Computed values

[DFT (r2SCAN)] Hg segregated at the Σ9 (221)[1-10] symmetric tilt grain boundary in fcc Al, substitutional at the most compressed Al site, one solute per 0.96 nm² (remark: this method missed its lab check): ΔE_seg (bulk Al substitutional reference, negative = exothermic segregation) = 0.03 eV